Relaxed structures from a DFT study of hexafluoroacetylacetone (enol) adsorbed on fluorinated monoclinic ZrO2(-111), with 18.0 F per nm²

They can include metastable forms and reference structures, such as a clean host or a free molecule. Learned potentials proposed many of the starting structures, and made any amorphous part.

A slab (C5F54H2O50Zr36), relaxed in r2SCAN+rVV10 with the first 48 atoms held:
147
Lattice="11.9703 0 0 -4.9808 11.1149 0 0 0 32" pbc="T T F"
F 9.416 1.998 5.005
F 3.769 5.708 5.004
F -1.879 9.416 5
F 6.556 1.361 5.582
F 0.907 5.067 5.582
F 7.224 8.771 5.582
F 2.499 2.95 5.812
F 8.819 6.657 5.812
F 3.168 10.36 5.813
F -0.054 2.424 5.918
F 6.268 6.127 5.92
F 0.618 9.832 5.919
F 1.662 0.015 6.116
F 7.983 3.722 6.116
F 2.332 7.427 6.116
F 10.669 0.321 6.457
F 5.018 4.027 6.457
F -0.633 7.733 6.457
Zr 9.733 2.516 6.792
Zr 4.082 6.221 6.792
Zr -1.568 9.925 6.79
O 4.276 0.652 6.855
O -1.375 4.358 6.854
O 4.945 8.062 6.856
Zr 6.382 0.217 7.083
Zr 0.731 3.923 7.081
Zr 7.05 7.628 7.082
Zr 3.832 2.529 7.253
Zr -1.818 6.235 7.253
Zr 4.502 9.94 7.253
F 8.421 0.907 7.529
F 2.77 4.612 7.528
F -2.88 8.319 7.529
Zr 0.495 0.382 7.725
Zr 6.815 4.087 7.724
Zr 1.165 7.793 7.724
F 1.828 2.098 7.913
F 8.149 5.802 7.914
F 2.499 9.507 7.915
O 5.924 2.207 7.965
O 0.273 5.912 7.965
O 6.593 9.617 7.966
O -0.662 2.122 8.224
O 5.658 5.827 8.225
O 0.008 9.533 8.225
O 8.57 3.279 8.473
O 2.92 6.984 8.473
O -2.73 10.69 8.473
O 3.858 2.972 9.19
O -1.796 6.687 9.199
O 4.509 10.379 9.226
O 6.65 0.178 9.514
O 1.032 3.955 9.513
O 7.327 7.68 9.539
O 0.243 0.3 9.834
O 6.531 4.014 9.831
O 0.886 7.694 9.832
Zr 5.606 1.992 10.107
Zr -0.112 5.721 10.129
Zr 6.194 9.476 10.175
O 4.246 0.452 10.282
Zr -0.284 2.364 10.314
O -1.392 4.158 10.255
Zr 6.045 6.084 10.322
O 4.901 7.885 10.304
Zr 0.396 9.774 10.337
Zr 2.956 7.261 10.521
Zr -2.674 10.957 10.52
O 9.765 1.741 10.613
Zr 8.596 3.516 10.556
O 4.075 5.437 10.607
O -1.569 9.142 10.59
Zr 2.801 3.856 10.712
Zr -2.878 7.582 10.742
Zr 8.442 0.177 10.865
O 1.788 1.905 11.045
O 8.082 5.625 11.01
O 2.404 9.268 11.089
O 7.35 1.955 11.184
O 1.655 5.669 11.379
O -3.959 9.407 11.413
O 4.508 2.841 11.685
O -1.201 6.578 11.706
O 5.252 10.401 11.744
O -0.19 2.724 12.397
O 6.107 6.447 12.38
O 0.434 10.218 12.442
O 9.09 3.951 12.641
O 2.668 0.085 12.677
O 3.308 7.422 12.674
O 2.483 3.711 12.886
O -3.224 7.415 12.911
O 3.113 10.929 12.937
Zr 1.525 1.871 13.145
F 6.459 3.923 13.084
Zr 7.816 5.508 13.117
F 0.714 7.534 13.059
Zr 2.177 9.206 13.219
F 0.219 0.129 13.337
F 6.328 8.802 13.549
Zr 4.539 3.409 13.587
F -0.06 5.17 13.611
Zr 2.091 5.762 13.57
Zr -1.259 7.034 13.672
Zr -3.548 9.44 13.673
F 5.753 1.471 13.779
O -1.488 8.988 13.84
Zr 5.064 10.827 13.809
O 4.122 5.33 13.932
Zr -1.453 3.361 13.986
O 9.887 1.59 14.095
Zr 5.007 7.158 14.078
Zr -0.676 10.864 14.051
F 3.351 1.861 14.386
F 9.464 5.588 14.52
F 3.984 9.098 14.453
F 0.517 2.462 14.779
F 6.76 6.085 14.77
F 0.941 9.676 14.816
F 2.284 7.356 14.87
F -2.659 10.82 15.042
F 7.995 3.175 15.176
F 1.88 4.801 15.233
F -3.739 8.425 15.284
F 5.341 3.277 15.518
F 6.023 10.462 15.459
F 7.993 0.273 15.571
O -0.443 6.837 15.712
F 5.034 0.579 15.907
Zr 6.791 1.775 15.858
F -1.304 3.899 15.902
F 4.87 7.188 15.968
F -1.152 9.23 16.559
H -0.152 4.162 16.759
C 0.044 7.177 16.818
O 0.626 4.079 17.402
C -0.316 8.581 17.373
F 0.777 9.328 17.556
F 6.885 1.999 17.715
C 0.904 6.479 17.673
C 1.202 5.139 17.819
F 3.306 4.131 17.948
H 1.414 7.116 18.385
F -0.926 8.444 18.556
C 2.396 4.753 18.706
F 2.975 5.811 19.274
F 2.008 3.917 19.673

A slab (C5F54H2O50Zr36), relaxed in r2SCAN+rVV10 with the first 48 atoms held:
147
Lattice="11.9703 0 0 -4.9808 11.1149 0 0 0 32" pbc="T T F"
F 9.416 1.998 5.005
F 3.769 5.708 5.004
F -1.879 9.416 5
F 6.556 1.361 5.582
F 0.907 5.067 5.582
F 7.224 8.771 5.582
F 2.499 2.95 5.812
F 8.819 6.657 5.812
F 3.168 10.36 5.813
F -0.054 2.424 5.918
F 6.268 6.127 5.92
F 0.618 9.832 5.919
F 1.662 0.015 6.116
F 7.983 3.722 6.116
F 2.332 7.427 6.116
F 10.669 0.321 6.457
F 5.018 4.027 6.457
F -0.633 7.733 6.457
Zr 9.733 2.516 6.792
Zr 4.082 6.221 6.792
Zr -1.568 9.925 6.79
O 4.276 0.652 6.855
O -1.375 4.358 6.854
O 4.945 8.062 6.856
Zr 6.382 0.217 7.083
Zr 0.731 3.923 7.081
Zr 7.05 7.628 7.082
Zr 3.832 2.529 7.253
Zr -1.818 6.235 7.253
Zr 4.502 9.94 7.253
F 8.421 0.907 7.529
F 2.77 4.612 7.528
F -2.88 8.319 7.529
Zr 0.495 0.382 7.725
Zr 6.815 4.087 7.724
Zr 1.165 7.793 7.724
F 1.828 2.098 7.913
F 8.149 5.802 7.914
F 2.499 9.507 7.915
O 5.924 2.207 7.965
O 0.273 5.912 7.965
O 6.593 9.617 7.966
O -0.662 2.122 8.224
O 5.658 5.827 8.225
O 0.008 9.533 8.225
O 8.57 3.279 8.473
O 2.92 6.984 8.473
O -2.73 10.69 8.473
O 3.852 2.964 9.22
O -1.794 6.666 9.196
O 4.522 10.38 9.193
O 6.649 0.255 9.524
O 1.02 3.952 9.54
O 7.324 7.649 9.502
O 0.226 0.293 9.838
O 6.542 3.994 9.845
O 0.895 7.691 9.84
Zr -0.091 5.723 10.131
Zr 6.228 9.428 10.12
Zr 5.54 2.034 10.169
O 4.25 0.462 10.333
Zr -0.276 2.369 10.335
O -1.401 4.17 10.303
Zr 6.036 6.07 10.329
O 4.915 7.874 10.291
Zr 0.387 9.775 10.33
Zr 8.609 3.54 10.54
Zr 2.961 7.248 10.535
O -1.579 9.142 10.547
Zr -2.696 10.939 10.539
O 9.725 1.74 10.562
O 4.072 5.444 10.562
Zr 8.425 0.18 10.737
Zr -2.877 7.589 10.74
Zr 2.8 3.875 10.8
O 1.795 1.896 11.038
O 8.103 5.616 11.022
O 2.443 9.319 11.018
O 7.329 1.968 11.382
O 1.682 5.659 11.405
O -3.987 9.362 11.352
O -1.173 6.642 11.678
O 5.147 10.33 11.672
O 4.469 2.933 11.768
O -0.235 2.652 12.385
O 6.077 6.371 12.383
O 0.4 10.001 12.399
O 3.323 7.51 12.648
O 2.634 0.014 12.658
O 8.964 3.792 12.663
O -3.247 7.416 12.895
O 3.077 11.087 12.871
F 0.166 0.101 12.958
O 2.388 3.679 12.966
F 6.478 3.844 12.99
F 0.846 7.506 12.98
Zr 1.513 1.803 13.119
Zr 7.827 5.545 13.119
Zr 2.173 9.236 13.133
F 5.59 1.228 13.347
F -0.109 5.011 13.361
F 6.228 8.7 13.365
Zr -1.17 7.075 13.634
Zr 5.16 10.763 13.619
Zr 1.956 5.696 13.724
Zr 7.644 1.961 13.76
Zr 4.526 3.379 13.784
Zr -3.693 9.404 13.788
O 9.758 1.542 13.918
O 4.051 5.28 13.89
O -1.597 8.955 14.04
Zr -1.402 3.397 14.098
Zr 4.905 7.114 14.086
Zr -0.735 10.79 14.09
F 3.326 1.771 14.344
F -2.374 5.582 14.426
F 3.967 9.265 14.428
F 0.346 2.178 14.73
F 6.654 5.903 14.729
F 1.022 9.609 14.757
F 6.08 2.794 15.014
F 8.516 3.386 15.005
F 2.744 7.137 14.96
F -2.91 10.873 14.996
F 0.128 6.703 15.093
F 6.5 10.368 15.069
F 7.605 0.741 15.241
F 1.685 4.609 15.296
F 8.098 8.247 15.287
F 4.578 0.227 15.885
F -1.019 3.932 15.874
F 5.198 7.553 15.901
O 3.98 3.619 16.069
H 1.857 3.312 16.481
F 6.296 4.629 16.968
O 1.492 2.603 17.057
C 4.383 3.223 17.18
F 6.623 2.598 17.673
C 5.787 3.641 17.688
C 2.337 2.103 17.904
F 1.145 0.096 18.043
C 3.658 2.404 18.07
C 1.642 1.079 18.797
H 4.175 1.983 18.919
F 5.681 4.061 18.961
F 0.636 1.653 19.463
F 2.487 0.549 19.684

A slab (C5F54H2O50Zr36), relaxed in r2SCAN+rVV10 with the first 48 atoms held:
147
Lattice="11.9703 0 0 -4.9808 11.1149 0 0 0 32" pbc="T T F"
F 9.416 1.998 5.005
F 3.769 5.708 5.004
F -1.879 9.416 5
F 6.556 1.361 5.582
F 0.907 5.067 5.582
F 7.224 8.771 5.582
F 2.499 2.95 5.812
F 8.819 6.657 5.812
F 3.168 10.36 5.813
F -0.054 2.424 5.918
F 6.268 6.127 5.92
F 0.618 9.832 5.919
F 1.662 0.015 6.116
F 7.983 3.722 6.116
F 2.332 7.427 6.116
F 10.669 0.321 6.457
F 5.018 4.027 6.457
F -0.633 7.733 6.457
Zr 9.733 2.516 6.792
Zr 4.082 6.221 6.792
Zr -1.568 9.925 6.79
O 4.276 0.652 6.855
O -1.375 4.358 6.854
O 4.945 8.062 6.856
Zr 6.382 0.217 7.083
Zr 0.731 3.923 7.081
Zr 7.05 7.628 7.082
Zr 3.832 2.529 7.253
Zr -1.818 6.235 7.253
Zr 4.502 9.94 7.253
F 8.421 0.907 7.529
F 2.77 4.612 7.528
F -2.88 8.319 7.529
Zr 0.495 0.382 7.725
Zr 6.815 4.087 7.724
Zr 1.165 7.793 7.724
F 1.828 2.098 7.913
F 8.149 5.802 7.914
F 2.499 9.507 7.915
O 5.924 2.207 7.965
O 0.273 5.912 7.965
O 6.593 9.617 7.966
O -0.662 2.122 8.224
O 5.658 5.827 8.225
O 0.008 9.533 8.225
O 8.57 3.279 8.473
O 2.92 6.984 8.473
O -2.73 10.69 8.473
O 3.851 2.962 9.198
O -1.8 6.671 9.199
O 4.522 10.373 9.203
O 6.659 0.244 9.519
O 1.003 3.946 9.512
O 7.325 7.652 9.514
O 0.223 0.289 9.84
O 6.545 3.992 9.84
O 0.892 7.699 9.839
Zr 5.556 2.02 10.127
Zr -0.095 5.725 10.126
Zr 6.228 9.429 10.131
O 4.252 0.462 10.31
Zr -0.285 2.361 10.338
O -1.401 4.167 10.312
Zr 6.035 6.067 10.335
O 4.921 7.871 10.312
Zr 0.386 9.773 10.337
Zr 8.609 3.542 10.542
Zr 2.955 7.242 10.542
Zr -2.695 10.95 10.545
O 9.719 1.736 10.563
O 4.069 5.439 10.559
O -1.578 9.147 10.565
Zr 2.768 3.882 10.748
Zr 8.425 0.173 10.756
Zr -2.88 7.591 10.752
O 1.777 1.907 11.033
O 8.1 5.614 11.033
O 2.448 9.315 11.032
O 7.322 1.957 11.379
O 1.666 5.661 11.366
O -3.978 9.37 11.367
O 4.476 2.937 11.681
O -1.177 6.638 11.686
O 5.151 10.34 11.697
O -0.255 2.62 12.405
O 6.062 6.319 12.402
O 0.417 10.032 12.406
O 3.33 7.48 12.648
O 2.67 0.091 12.662
O 8.976 3.783 12.659
O 2.396 3.693 12.898
O -3.252 7.399 12.906
O 3.068 11.093 12.904
F 0.185 0.096 12.976
F 6.496 3.808 12.967
F 0.843 7.511 12.967
Zr 1.507 1.822 13.144
Zr 7.829 5.527 13.141
Zr 2.181 9.22 13.139
F 5.547 1.285 13.347
F -0.104 4.974 13.349
F 6.238 8.672 13.366
Zr 4.49 3.363 13.628
Zr -1.157 7.064 13.632
Zr 5.173 10.767 13.647
Zr 7.605 1.984 13.752
Zr 1.938 5.674 13.796
Zr -3.699 9.378 13.819
O 9.701 1.536 13.976
O 4.048 5.244 14.013
O -1.588 8.949 13.999
Zr -1.416 3.38 14.112
Zr 4.902 7.085 14.096
Zr -0.741 10.796 14.097
F 3.29 1.881 14.433
F -2.357 5.574 14.428
F 3.982 9.252 14.399
F 0.332 2.166 14.76
F 6.668 5.893 14.755
F 1.024 9.6 14.761
F 8.411 3.434 14.975
F 2.738 7.168 14.957
F -2.872 10.852 14.991
F 5.833 2.952 15.063
F 0.2 6.626 15.056
F 6.542 10.332 15.064
F 7.404 0.829 15.256
F 1.784 4.511 15.287
F 8.125 8.215 15.308
F 4.596 0.242 15.873
F -1.061 3.934 15.879
F 5.19 7.557 15.902
F 9.688 1.413 16.923
F -0.809 8.705 16.977
H 2.854 8.746 17.141
O 3.853 10.027 17.084
O 1.929 8.404 17.348
C 3.131 10.888 17.601
C 8.734 1.164 17.832
F 7.83 2.146 17.775
C 1.266 9.425 17.822
C 1.787 10.67 18.017
C -0.184 9.082 18.114
H 6.156 0.358 18.393
F -0.845 10.118 18.624
F 9.304 1.195 19.046
F -0.263 8.062 18.971

A slab (F48O48Zr36), relaxed in r2SCAN+rVV10 with the first 48 atoms held:
132
Lattice="11.9703 0 0 -4.9808 11.1149 0 0 0 28" pbc="T T F"
F 9.416 1.998 5.005
F 3.769 5.708 5.004
F -1.879 9.416 5
F 6.556 1.361 5.582
F 0.907 5.067 5.582
F 7.224 8.771 5.582
F 2.499 2.95 5.812
F 8.819 6.657 5.812
F 3.168 10.36 5.813
F -0.054 2.424 5.918
F 6.268 6.127 5.92
F 0.618 9.832 5.919
F 1.662 0.015 6.116
F 7.983 3.722 6.116
F 2.332 7.427 6.116
F 10.669 0.321 6.457
F 5.018 4.027 6.457
F -0.633 7.733 6.457
Zr 9.733 2.516 6.792
Zr 4.082 6.221 6.792
Zr -1.568 9.925 6.79
O 4.276 0.652 6.855
O -1.375 4.358 6.854
O 4.945 8.062 6.856
Zr 6.382 0.217 7.083
Zr 0.731 3.923 7.081
Zr 7.05 7.628 7.082
Zr 3.832 2.529 7.253
Zr -1.818 6.235 7.253
Zr 4.502 9.94 7.253
F 8.421 0.907 7.529
F 2.77 4.612 7.528
F -2.88 8.319 7.529
Zr 0.495 0.382 7.725
Zr 6.815 4.087 7.724
Zr 1.165 7.793 7.724
F 1.828 2.098 7.913
F 8.149 5.802 7.914
F 2.499 9.507 7.915
O 5.924 2.207 7.965
O 0.273 5.912 7.965
O 6.593 9.617 7.966
O -0.662 2.122 8.224
O 5.658 5.827 8.225
O 0.008 9.533 8.225
O 8.57 3.279 8.473
O 2.92 6.984 8.473
O -2.73 10.69 8.473
O 3.871 2.993 9.188
O -1.792 6.7 9.184
O 4.515 10.387 9.222
O 6.651 0.177 9.517
O 1.044 3.945 9.5
O 7.293 7.676 9.526
O 0.242 0.307 9.834
O 6.537 4.027 9.835
O 0.898 7.69 9.796
Zr 5.614 1.98 10.103
Zr -0.096 5.701 10.089
O 4.236 0.443 10.223
O -1.383 4.156 10.237
Zr 6.176 9.488 10.194
Zr -0.279 2.359 10.319
Zr 6.042 6.08 10.335
O 4.871 7.886 10.372
Zr 0.386 9.762 10.354
Zr 2.932 7.255 10.524
Zr -2.675 10.963 10.513
O 9.768 1.761 10.61
Zr 8.6 3.54 10.577
O -1.566 9.136 10.629
Zr 2.806 3.84 10.707
O 4.07 5.449 10.652
Zr -2.91 7.591 10.703
Zr 8.454 0.202 10.847
O 1.819 1.901 11.037
O 8.088 5.65 11.022
O 2.444 9.292 11.062
O 7.357 1.977 11.175
O 1.644 5.655 11.371
O -3.978 9.418 11.387
O -1.242 6.509 11.636
O 4.521 2.825 11.676
O 5.252 10.412 11.757
F 0.571 8.018 12.336
O -0.171 2.669 12.387
O 6.165 6.519 12.381
O 0.441 10.479 12.421
O 2.644 0.058 12.68
O 9.118 4.023 12.676
O 2.499 3.686 12.895
O 3.124 7.401 12.878
O -3.143 7.488 12.873
O 3.108 10.983 12.907
F 6.497 4.022 13.032
Zr 1.514 1.843 13.147
Zr 7.908 5.591 13.156
Zr 2.109 9.318 13.152
F 0.22 0.109 13.468
F -0.016 5.104 13.508
Zr -1.029 7.117 13.471
Zr 4.613 3.414 13.564
Zr 2.117 5.64 13.583
F 6.311 8.856 13.6
Zr -3.489 9.445 13.667
F 5.838 1.569 13.824
O 4.171 5.329 13.835
O -1.409 9.013 13.932
Zr 5.023 10.849 13.86
Zr -1.421 3.395 14.049
Zr 5.023 7.192 14.019
O 9.906 1.612 14.061
Zr -0.652 10.931 14.071
F 3.402 1.861 14.348
F 3.867 9.092 14.447
F -2.291 5.783 14.487
F 0.86 7.143 14.517
F 0.578 2.535 14.774
F 6.776 6.173 14.782
F 0.977 9.751 14.809
F 7.995 3.267 15.145
F -2.601 10.845 15.065
F 2.01 4.905 15.336
F -3.783 8.514 15.299
F 8.017 0.356 15.531
F 5.359 3.343 15.525
F 5.823 10.458 15.567
F 4.55 7.044 15.849
F 5.08 0.633 15.922
Zr 6.828 1.86 15.883
F -1.357 3.855 15.896
F 6.938 2.08 17.736
